At the rev-vdW-DF2 level, the band of the symmetric Mo-C stretch of CH2 bonded to C and three Mo (mixed with the skeletal bend at CH2 bonded to C and three Mo; skeletal bend at Mo bonded to C and 10 Mo; one mode per cell) at the reacting site before the step Et* → CH2=CH2* + H* (earlier: Et is adsorbed alone) on pristine Mo(110) slab (simulation cell of 1.1 nm²) (remark: such values missed their lab check in r2SCAN+rVV10) shows a band position (harmonic approximation) of 433 cm^-1. At the r²SCAN+rVV10 level, the band of the antisymmetric deformation of CH3 bonded to C (2 modes per cell) at the reacting site after the step O-MoCl4* + AlEt3 → O-MoEtCl3* + AlEt2Cl (earlier: MoCl5 binds at O-H and loses Cl as HCl) on OH-terminated α-cristobalite SiO2(101) with 4.9 single Si-OH groups per nm² (simulation cell of 1.6 nm²) (remark: not checked against measurements; the product may have lower forms) shows an infrared band strength per cell for out-of-plane polarisation of 0.2 km/mol. According to LDA, an antiparallel CdCl2/GaSe heterobilayer with AbbA BaC stacking (CdCl2 on top) (site letters run upward, cations lowercase and anions uppercase, layers constrained to equal in-plane lattice constants) (remark: not checked against measurements) has a d_int (distance between the layers' facing atomic planes) of 3.018 angstrom, a change in electrostatic potential from the bottom vacuum to the top vacuum of 50.7 mV, an interlayer C-mode frequency (rigid-layer approximation) of 14.6 cm^-1 and a rigid-layer LBM frequency of 29.2 cm^-1. According to r2SCAN, As on Si's site next to Pt on Si's site in diamond cubic Si [Fd-3m] (net spin 1 μB at charge 0 and 2 μB at charge -1) (remark: the spin is unsure; one charge would lose its carrier to a band; such energies were too low in their lab check) has an E_abs for electron photoemission to the conduction band from q = -1 (vertical) of 0.07 eV and a vertical emission energy for radiative capture of a hole by the defect in charge state -1 of 0.70 eV. According to rev-vdW-DF2, dissociation of adsorbed SiHCH3 into SiCH3* and H* on Si-terminated Mo5Si3(110) (remark: not checked against measurements) has a reaction energy relative to isolated adsorbed species, without coadsorbate interactions of -0.30 eV. According to PBEsol with a finer k-mesh on r²SCAN+rVV10 geometries, a wurtzite-type AlN(0001) capacitor with O-terminated RuO2(101) electrodes at zero bias (8 cation planes thick, rutile RuO2 strained to fit the film, single domain, polarized from bottom to top, with one N moved from the film's outermost layer into the electrode at the bottom interface, one per 50 Å², neutral cell) (remark: not checked against measurements; an electrode reconstructed; the vacancy moved or changed its form; the defect may be spread over several sites) has a reaction energy for nitrogen transfer from the film into the electrode of -1.29 eV. At the PBEsol level, a cluster of 2 niobium atoms on hydroxylated monoclinic HfO2(-111) with terminal and bridging OH densities of 2.3 and 2.3 per nm² (lowest-energy structure found, unreacted with the surface) (remark: the same calculation in r2SCAN+rVV10 missed its lab check; rests on an intact structure that is metastable against reacting with the surface) shows an energy gain per atom on clustering of isolated adatoms (positive if clustering is favourable) of 1.42 eV, a single-atom removal energy, referenced to an isolated adatom on the surface of 2.83 eV and an energy per atom relative to the bulk metal of 3.17 eV. At the DD-r²SCAN level, Cr on Sn's site in rutile SnO2 [P42/mnm] (net spin 2 μB at charge 0 and 3 μB at charge -1) shows a mass-weighted displacement ΔQ between charge states 0 and -1 of 1.09 amu^½ Å and a largest atom displacement on changing charge state, 0/-1 of 0.10 angstrom. According to PBEsol ΔSCF on r²SCAN+rVV10 geometries, an N atom (bonded to 2 H and N, and to Ga of the surface) of intact adsorbed N2H4 on GaAs(110) (clean surface) (θ = 0.74 nm⁻²) (remark: not checked against measurements) has a ΔEB(N 1s) relative to N coordinated by 2 H and one N in N2H4 gas of -0.28 eV. At the r²SCAN on HSE06 geometries level, a tin–oxygen defect pair (Sn(Ga)–O(i)) in beta-gallium oxide [C2/m] (charge 0, spin 1/2, on the Ga site with 6 O at a mean 2.00 Å, about C1 symmetry, nucleus: Sn with 7 O at 2.04 to 2.20 Å, part of the defect, 2.2 Å from the atom with the most spin) (remark: this charge is never the stable one) shows a spin-up minus spin-down electron count in the atom's Voronoi cell of -0.008 electrons. At the r²SCAN+rVV10 level, polar o-Hf0.5Zr0.5O2 with 3.12% of the cations replaced by Mg and 1.56% of the O sites left vacant as compensation (film constrained in plane to the (001) net of the polar phase, biaxially strained by +3%, own lowest-energy orientation, alloy modeled by one Zr16Hf15MgO63 SQS) shows a V/N_cation of 34.69 Å3 and a mean biaxial stress (tension positive) of 8.5 GPa. At the optB86b-vdW on r²SCAN geometries level, Sc on Nb's site in NbN [P-6m2] (remark: not checked against measurements) shows a defect formation energy of dissolved Sc, chemical potentials fixed by bulk Sc and bulk Nb of -0.24 eV. At the LDA + Kubo-Greenwood on PBEsol geometries level, randomly placed Zr atoms on Sc sites in Al3Sc [Pm-3m] (5.8 per 100 lattice sites, or 23% of the Sc sites, atoms at rest, averaged over directions) (remark: the extrapolation to zero broadening is over 20% unsure) shows a residual resistivity ρ0 of 6.1 μΩ·cm and a residual electrical resistivity normalized by defect concentration of 1.1 μΩ cm per % of sites. According to B3LYP-D4/C-PCM with 12 explicit outer waters, [Au(C2H4NO2)2]⁺ dissolved in water (square planar, singlet, ligand bound by 2 amine N and 2 carboxyl O; ligand, in any protonation state: glycinate) has an average bond distance between Au and the carboxyl O of the ligand of 1.996 angstrom, a mean Au–N_amine distance of 2.050 angstrom, a number of hydrogen bonds donated to outer-sphere water molecules of 4 and a nHB accepted from outer-shell waters of 3. According to rev-vdW-DF2//r²SCAN+rVV10, the etch step (*N)2ZrF2 + HCl(g) → (*N)ZrClF2 + *NH (HCl breaking the Zr-N back bond; once the site has reacted with 1 HF; Zr in place of the reacting Si atom; the site also has a dative bond to *NH; the site also has a dative bond to *NH2) on β-Si3N4(0001) surface with 6.0 NH2 groups and 6.0 NH groups per nm² (in-plane cell area of 1.50 nm²) (remark: not checked against measurements; a proton is already shared or passed in the adsorbed state) has a pre-reaction adsorption energy (negative = favorable) of -1.12 eV. According to rev-vdW-DF2 with HSE06 band edges, sodium at an interstitial site (Na(i)) in α-niobium dioxide [I4_1/a] (each chemical potential set to the energy per atom of the pure element) (remark: a lower state may be missing; not checked against measurements) has an energy of defect formation with the Fermi level at the gap centre of 0.91 eV and an equilibrium charge state for a mid-gap Fermi level of 1 e.